Simulation summary

Q: What does r²SCAN+rVV10 give for monoclinic Rb2MnP2S6 in P21/c?
A: The 46 component of the elastic stiffness tensor in Voigt notation is 1.2 GPa.

Task: estimate the DFT-r2SCAN result for orthorhombic ordered Sr0.75Ca0.25 in Pmmm.
Answer: 11 component of the elastic stiffness tensor in Voigt notation 25.0 GPa, 12 component of the elastic stiffness tensor in Voigt notation 12.1 GPa, 13 component of the elastic stiffness tensor in Voigt notation 2.9 GPa, 22 component of the elastic stiffness tensor in Voigt notation 15.4 GPa, 23 component of the elastic stiffness tensor in Voigt notation 11.2 GPa and 33 component of the elastic stiffness tensor in Voigt notation 23.6 GPa

Task: estimate the DFT-r2SCAN result for orthorhombic yttrium monosilicate in Pnma.
Answer: 11 component of the elastic stiffness tensor in Voigt notation 240 GPa, 12 component of the elastic stiffness tensor in Voigt notation 108 GPa, 13 component of the elastic stiffness tensor in Voigt notation 109 GPa, 22 component of the elastic stiffness tensor in Voigt notation 271 GPa, 23 component of the elastic stiffness tensor in Voigt notation 134 GPa and 33 component of the elastic stiffness tensor in Voigt notation 237 GPa

Q: What does r²SCAN+rVV10 give for orthorhombic LaB in Cmcm?
A: The 11 component of the elastic stiffness tensor in Voigt notation is 108 GPa, the 12 component of the elastic stiffness tensor in Voigt notation is 29.0 GPa, the 13 component of the elastic stiffness tensor in Voigt notation is 3.6 GPa, the 22 component of the elastic stiffness tensor in Voigt notation is 62.7 GPa, the 23 component of the elastic stiffness tensor in Voigt notation is 12.1 GPa and the 33 component of the elastic stiffness tensor in Voigt notation is 235 GPa.

Task: estimate the DFT-r2SCAN result for monoclinic NaLiZn3O4 in Cm.
Answer: 11 component of the elastic stiffness tensor in Voigt notation 165 GPa, 12 component of the elastic stiffness tensor in Voigt notation 55.0 GPa, 13 component of the elastic stiffness tensor in Voigt notation 67.2 GPa, 22 component of the elastic stiffness tensor in Voigt notation 159 GPa, 23 component of the elastic stiffness tensor in Voigt notation 62.6 GPa and 33 component of the elastic stiffness tensor in Voigt notation 159 GPa

Q: What does DFT-r2SCAN give for Ta3NbMn8 in P3m1?
A: The 11 component of the elastic stiffness tensor in Voigt notation is 262 GPa, the 12 component of the elastic stiffness tensor in Voigt notation is 21.0 GPa, the 13 component of the elastic stiffness tensor in Voigt notation is 53.1 GPa, the 33 component of the elastic stiffness tensor in Voigt notation is 293 GPa, the 44 component of the elastic stiffness tensor in Voigt notation is 105 GPa and the 14 component of the elastic stiffness tensor in Voigt notation is -0.2 GPa.

Q: What does DFT-r2SCAN give for YSc3Zn2 in Pmc21?
A: The 11 component of the elastic stiffness tensor in Voigt notation is 117 GPa, the 12 component of the elastic stiffness tensor in Voigt notation is 43.0 GPa, the 13 component of the elastic stiffness tensor in Voigt notation is 48.5 GPa, the 22 component of the elastic stiffness tensor in Voigt notation is 108 GPa, the 23 component of the elastic stiffness tensor in Voigt notation is 48.5 GPa and the 33 component of the elastic stiffness tensor in Voigt notation is 85.0 GPa.

Task: estimate the r²SCAN+rVV10 result for orthorhombic Rb2AuAs in Cmcm.
Answer: 11 component of the elastic stiffness tensor in Voigt notation 49.1 GPa, 12 component of the elastic stiffness tensor in Voigt notation 14.1 GPa, 13 component of the elastic stiffness tensor in Voigt notation 6.6 GPa, 22 component of the elastic stiffness tensor in Voigt notation 46.8 GPa, 23 component of the elastic stiffness tensor in Voigt notation 22.5 GPa and 33 component of the elastic stiffness tensor in Voigt notation 29.8 GPa

Task: estimate the DFT-r2SCAN result for monoclinic VPd2Pt8 in C2/m.
Answer: 11 component of the elastic stiffness tensor in Voigt notation 349 GPa, 12 component of the elastic stiffness tensor in Voigt notation 208 GPa, 13 component of the elastic stiffness tensor in Voigt notation 166 GPa, 22 component of the elastic stiffness tensor in Voigt notation 322 GPa, 23 component of the elastic stiffness tensor in Voigt notation 211 GPa and 33 component of the elastic stiffness tensor in Voigt notation 346 GPa

Q: What does DFT-r2SCAN give for monoclinic MgAl2TeS6 in C2/c?
A: The 46 component of the elastic stiffness tensor in Voigt notation is 4.8 GPa.

Q: What does DFT-r2SCAN give for BaMg10Al2 in Fmmm?
A: The 11 component of the elastic stiffness tensor in Voigt notation is 68.0 GPa, the 12 component of the elastic stiffness tensor in Voigt notation is 24.1 GPa, the 13 component of the elastic stiffness tensor in Voigt notation is 21.6 GPa, the 22 component of the elastic stiffness tensor in Voigt notation is 70.3 GPa, the 23 component of the elastic stiffness tensor in Voigt notation is 23.3 GPa and the 33 component of the elastic stiffness tensor in Voigt notation is 78.7 GPa.

Task: estimate the DFT-r2SCAN result for rhombohedral Ta3AsP6O24 in R3.
Answer: 15 component of the elastic stiffness tensor in Voigt notation 1.9 GPa

Task: estimate the DFT-r2SCAN result for Ru6Al5Ge in Cmmm.
Answer: 11 component of the elastic stiffness tensor in Voigt notation 394 GPa, 12 component of the elastic stiffness tensor in Voigt notation 130 GPa, 13 component of the elastic stiffness tensor in Voigt notation 157 GPa, 22 component of the elastic stiffness tensor in Voigt notation 393 GPa, 23 component of the elastic stiffness tensor in Voigt notation 157 GPa and 33 component of the elastic stiffness tensor in Voigt notation 366 GPa

Task: estimate the r²SCAN+rVV10 result for C10H14CrN2NaO8 in C2/c.
Answer: 44 component of the elastic stiffness tensor in Voigt notation 9.2 GPa, 55 component of the elastic stiffness tensor in Voigt notation 17.2 GPa, 66 component of the elastic stiffness tensor in Voigt notation 10.3 GPa, 15 component of the elastic stiffness tensor in Voigt notation -2.3 GPa, 25 component of the elastic stiffness tensor in Voigt notation -5.4 GPa and 35 component of the elastic stiffness tensor in Voigt notation -1.8 GPa

Q: What does DFT-r2SCAN give for rhombohedral Y5BiP4 in R-3m?
A: The 11 component of the elastic stiffness tensor in Voigt notation is 147 GPa, the 12 component of the elastic stiffness tensor in Voigt notation is 43.2 GPa, the 13 component of the elastic stiffness tensor in Voigt notation is 56.5 GPa, the 33 component of the elastic stiffness tensor in Voigt notation is 142 GPa, the 44 component of the elastic stiffness tensor in Voigt notation is 66.2 GPa and the 14 component of the elastic stiffness tensor in Voigt notation is 17.4 GPa.

Task: estimate the DFT-r2SCAN result for monoclinic Ba3Zn4Ga2 in C2/m.
Answer: 11 component of the elastic stiffness tensor in Voigt notation 43.5 GPa, 12 component of the elastic stiffness tensor in Voigt notation 25.1 GPa, 13 component of the elastic stiffness tensor in Voigt notation 24.3 GPa, 22 component of the elastic stiffness tensor in Voigt notation 56.3 GPa, 23 component of the elastic stiffness tensor in Voigt notation 29.1 GPa and 33 component of the elastic stiffness tensor in Voigt notation 52.2 GPa

Q: What does DFT-r2SCAN give for tetragonal SmNi2As2 in P4/nmm?
A: The 11 component of the elastic stiffness tensor in Voigt notation is 197 GPa, the 12 component of the elastic stiffness tensor in Voigt notation is 91.6 GPa, the 13 component of the elastic stiffness tensor in Voigt notation is 102 GPa, the 33 component of the elastic stiffness tensor in Voigt notation is 208 GPa, the 44 component of the elastic stiffness tensor in Voigt notation is 66.8 GPa and the 66 component of the elastic stiffness tensor in Voigt notation is 45.4 GPa.

Q: What does r²SCAN+rVV10 give for monoclinic Cs2Gd6N2Te7 in C2/m?
A: The 44 component of the elastic stiffness tensor in Voigt notation is 15.5 GPa, the 55 component of the elastic stiffness tensor in Voigt notation is 19.7 GPa, the 66 component of the elastic stiffness tensor in Voigt notation is 16.4 GPa, the 15 component of the elastic stiffness tensor in Voigt notation is 1.5 GPa, the 25 component of the elastic stiffness tensor in Voigt notation is 7.5 GPa and the 35 component of the elastic stiffness tensor in Voigt notation is 6.8 GPa.

Task: estimate the DFT-r2SCAN result for triclinic Nb3S5 in P1.
Answer: 11 component of the elastic stiffness tensor in Voigt notation 151 GPa, 12 component of the elastic stiffness tensor in Voigt notation 50.8 GPa, 13 component of the elastic stiffness tensor in Voigt notation 50.2 GPa, 22 component of the elastic stiffness tensor in Voigt notation 197 GPa, 23 component of the elastic stiffness tensor in Voigt notation 54.2 GPa and 33 component of the elastic stiffness tensor in Voigt notation 179 GPa

Task: estimate the r²SCAN+U+rVV10 result for monoclinic VO2Te in C2/m.
Answer: 11 component of the elastic stiffness tensor in Voigt notation 273 GPa, 12 component of the elastic stiffness tensor in Voigt notation 124 GPa, 13 component of the elastic stiffness tensor in Voigt notation 1.0 GPa, 22 component of the elastic stiffness tensor in Voigt notation 203 GPa, 23 component of the elastic stiffness tensor in Voigt notation 7.7 GPa and 33 component of the elastic stiffness tensor in Voigt notation 39.2 GPa

Task: estimate the DFT-r2SCAN result for rhombohedral YCo2Cu in R3m.
Answer: 11 component of the elastic stiffness tensor in Voigt notation 208 GPa, 12 component of the elastic stiffness tensor in Voigt notation 87.2 GPa, 13 component of the elastic stiffness tensor in Voigt notation 58.0 GPa, 33 component of the elastic stiffness tensor in Voigt notation 150 GPa, 44 component of the elastic stiffness tensor in Voigt notation 28.7 GPa and 14 component of the elastic stiffness tensor in Voigt notation 16.8 GPa

Q: What does DFT-r2SCAN give for monoclinic Sr3UN4 in P2/c?
A: The 46 component of the elastic stiffness tensor in Voigt notation is -14.7 GPa.

Q: What does DFT-r2SCAN give for CsLiF2 in C2/c?
A: The 11 component of the elastic stiffness tensor in Voigt notation is 70.7 GPa, the 12 component of the elastic stiffness tensor in Voigt notation is 14.8 GPa, the 13 component of the elastic stiffness tensor in Voigt notation is 22.0 GPa, the 22 component of the elastic stiffness tensor in Voigt notation is 46.6 GPa, the 23 component of the elastic stiffness tensor in Voigt notation is 21.4 GPa and the 33 component of the elastic stiffness tensor in Voigt notation is 64.6 GPa.

Task: estimate the r²SCAN+U result for orthorhombic Mg14ZnCrO16 in Pmmm.
Answer: 44 component of the elastic stiffness tensor in Voigt notation 142 GPa, 55 component of the elastic stiffness tensor in Voigt notation 138 GPa and 66 component of the elastic stiffness tensor in Voigt notation 150 GPa